r²SCAN+rVV10 run on triclinic Cu1 O5 Te1 Ti1 (P-1) finished: maximum local magnetic moment = 0.66 μB, μ_0M = 0.00 T, energetic preference for ferromagnetism over the lowest-lying alternative ordering = -3 meV per magnetic atom
r2SCAN meta-GGA run on hexagonal Be1 Mn3 Nb2(21-30) surface (P63/mmc) finished: work function φ = 3.90 eV
r2SCAN meta-GGA run on hexagonal Al1 N1 Ti2(10-11) surface (P63/mmc), same orientation, cut at a different position finished: surface energy σ = 2.14 J/m²
r²SCAN+rVV10 run on AgCd2FeTe4 (I-42m) finished: maximum local magnetic moment = 3.56 μB, μ_0M = 0.00 T, energetic preference for ferromagnetism over the lowest-lying alternative ordering = -99 meV per magnetic atom